Simulation summary

Cs3GaAs2 (C2/c) by r2SCAN → density 3.751 g/cc, mean NN distance 2.988 Å, cell length a 11.33 Å, lattice parameter b 10.38 Å, unit-cell edge length c 9.821 Å, conventional unit-cell parameter β 108.6 °